Computed values

* Y2Au (Pnma), (010)-oriented surface, d_slab = 14.7 Å: HISS (remark: doubtful: it includes the strain energy of another functional's geometry) surface energy 1.24 J/m²
* Al2NP (Pmc21), (110)-oriented surface, d_slab = 15.1 Å: HISS (remark: doubtful: it includes the strain energy of another functional's geometry) surface energy 0.94 J/m²
* BaIr2In5 (Immm), (100) surface, 6.5 Å film: DFT (r2SCAN) surface energy 0.91 J/m²
* Y2Zn6Ge3 (P-62m), (10-10) surface, 12.9 Å film: hybrid DFT (HSE06) (remark: doubtful: it includes the strain energy of another functional's geometry) surface energy 1.15 J/m²